Q: What does r2SCAN+rVV10 give for monoclinic K2PaScSe4 (space group P2/m)?
A: The size of the spin moment per scandium atom with spin-orbit interaction included is 0.22 μB and the size of the spin moment per protactinium atom with spin-orbit interaction included is 1.06 μB.

Q: What does r2SCAN+U give for orthorhombic KO5PuRb2 (space group Immm)?
A: The size of the spin moment per plutonium atom with spin-orbit interaction included is 1.07 μB.

Q: What does r2SCAN+U give for monoclinic F6K2NaPu (space group P21/c)?
A: The size of the spin moment per plutonium atom with spin-orbit interaction included is 4.22 μB and the total spin magnetic moment with spin-orbit coupling is 4.86 μB per formula unit.

Task: estimate the r2SCAN+rVV10 result for CsEuInTe3 (space group Cmcm).
Answer: size of the spin moment per europium atom with spin-orbit interaction included 6.81 μB

Task: estimate the DFT (r2SCAN) result for tetragonal AuIr4Y5 (space group P4/mmm).
Answer: size of the spin moment per iridium atom with spin-orbit interaction included 0.21 μB

Q: What does r2SCAN+U give for NiFePa2O8 (space group I-4)?
A: The size of the spin moment per nickel atom with spin-orbit interaction included is 1.98 μB, the size of the spin moment per iron atom with spin-orbit interaction included is 3.85 μB and the total spin magnetic moment with spin-orbit coupling is 2.00 μB per formula unit.

Task: estimate the r2SCAN+rVV10 result for monoclinic S4SbU (space group P2/m).
Answer: size of the spin moment per uranium atom with spin-orbit interaction included 1.10 μB

Task: estimate the r2SCAN+rVV10 result for monoclinic CeCs2Se6U2 (space group C2/m).
Answer: size of the spin moment per cerium atom with spin-orbit interaction included 1.02 μB, size of the spin moment per uranium atom with spin-orbit interaction included 2.21 μB and total spin magnetic moment with spin-orbit coupling 5.76 μB per formula unit

Q: What does r2SCAN+rVV10 give for CuUBr6 (space group C2)?
A: The size of the spin moment per uranium atom with spin-orbit interaction included is 1.13 μB and the total spin magnetic moment with spin-orbit coupling is 0.94 μB per formula unit.

Task: estimate the DFT (r2SCAN) result for K2RuOs3O12 (space group C2).
Answer: size of the spin moment per ruthenium atom with spin-orbit interaction included 1.00 μB and size of the spin moment per osmium atom with spin-orbit interaction included 0.55 μB

Task: estimate the DFT (r2SCAN) result for HfFe4Pt (space group F-43m).
Answer: size of the spin moment per hafnium atom with spin-orbit interaction included 0.39 μB, size of the spin moment per iron atom with spin-orbit interaction included 2.68 μB, size of the spin moment per platinum atom with spin-orbit interaction included 0.36 μB and total spin magnetic moment with spin-orbit coupling 10.01 μB per formula unit

Task: estimate the DFT (r2SCAN) result for tetragonal FeMoTa6 (space group I4/mmm).
Answer: size of the spin moment per iron atom with spin-orbit interaction included 1.66 μB

Q: What does r2SCAN+rVV10 give for triclinic AuCl2Se6 (space group P-1)?
A: The size of the spin moment per gold atom with spin-orbit interaction included is 0.31 μB.

Task: estimate the r2SCAN+U result for tetragonal F6FeRb2Sb (space group I4/mmm).
Answer: size of the spin moment per iron atom with spin-orbit interaction included 3.38 μB and size of the spin moment per antimony atom with spin-orbit interaction included 0.15 μB

Q: What does r2SCAN+U give for trigonal BaBr6NaNp (space group P-31c)?
A: The size of the spin moment per neptunium atom with spin-orbit interaction included is 3.65 μB and the total spin magnetic moment with spin-orbit coupling is 3.88 μB per formula unit.

Task: estimate the r2SCAN+U+rVV10 result for Mg2NiI6 (space group P-31m).
Answer: size of the spin moment per nickel atom with spin-orbit interaction included 1.55 μB

Task: estimate the DFT (r2SCAN) result for tetragonal FeIrMn2 (space group I4/mmm).
Answer: size of the spin moment per manganese atom with spin-orbit interaction included 3.51 μB and size of the spin moment per iron atom with spin-orbit interaction included 2.59 μB

Task: estimate the r2SCAN+U result for monoclinic Ba2NpO6Rb2 (space group C2/m).
Answer: size of the spin moment per neptunium atom with spin-orbit interaction included 0.99 μB and total spin magnetic moment with spin-orbit coupling 0.95 μB per formula unit

Q: What does r2SCAN+U+rVV10 give for rhombohedral CrCsI8Zn2 (space group R-3)?
A: The size of the spin moment per chromium atom with spin-orbit interaction included is 3.24 μB and the total spin magnetic moment with spin-orbit coupling is 3.04 μB per formula unit.

Q: What does r2SCAN+rVV10 give for cubic Cr2GaTe4 (space group Fd-3m)?
A: The size of the spin moment per chromium atom with spin-orbit interaction included is 3.38 μB and the total spin magnetic moment with spin-orbit coupling is 6.76 μB per formula unit.

Task: estimate the DFT (r2SCAN) result for trigonal AcO6PuY (space group P-31c).
Answer: size of the spin moment per plutonium atom with spin-orbit interaction included 1.83 μB and total spin magnetic moment with spin-orbit coupling 1.79 μB per formula unit

Q: What does r2SCAN+U give for monoclinic F7K3W (space group Cm)?
A: The size of the spin moment per tungsten atom with spin-orbit interaction included is 0.98 μB and the total spin magnetic moment with spin-orbit coupling is 1.97 μB per formula unit.

Task: estimate the DFT (r2SCAN) result for Li2UTa3N6 (space group C2/m).
Answer: size of the spin moment per uranium atom with spin-orbit interaction included 0.38 μB

Task: estimate the DFT (r2SCAN) result for trigonal NpO6PdSr (space group P-31c).
Answer: size of the spin moment per neptunium atom with spin-orbit interaction included 0.95 μB and total spin magnetic moment with spin-orbit coupling 0.94 μB per formula unit

Q: What does r2SCAN+rVV10 give for monoclinic CdKTe3U (space group P21/m)?
A: The size of the spin moment per uranium atom with spin-orbit interaction included is 2.64 μB and the total spin magnetic moment with spin-orbit coupling is 2.89 μB per formula unit.

Q: What does r2SCAN+U give for monoclinic Cs2Np2O7 (space group C2/m)?
A: The size of the spin moment per neptunium atom with spin-orbit interaction included is 0.80 μB.

Task: estimate the r2SCAN+rVV10 result for Tl3TcBr7 (space group Cm).
Answer: size of the spin moment per technetium atom with spin-orbit interaction included 2.12 μB

Task: estimate the r2SCAN+rVV10 result for rhombohedral Br6HgNpRb2 (space group R-3).
Answer: size of the spin moment per neptunium atom with spin-orbit interaction included 2.85 μB

Task: estimate the r2SCAN+rVV10 result for TlMnPuSe3 (space group Cmcm).
Answer: size of the spin moment per manganese atom with spin-orbit interaction included 4.11 μB and size of the spin moment per plutonium atom with spin-orbit interaction included 4.64 μB

Task: estimate the DFT (r2SCAN) result for Mn2Rh5SnB2 (space group P4/mbm).
Answer: size of the spin moment per manganese atom with spin-orbit interaction included 4.22 μB

Task: estimate the DFT (r2SCAN) result for Cu2Cr3SbS8 (space group R-3m).
Answer: size of the spin moment per chromium atom with spin-orbit interaction included 2.73 μB

Task: estimate the DFT (r2SCAN) result for Zr3Au5 (space group P4/mmm).
Answer: size of the spin moment per zirconium atom with spin-orbit interaction included 0.18 μB and total spin magnetic moment with spin-orbit coupling 0.39 μB per formula unit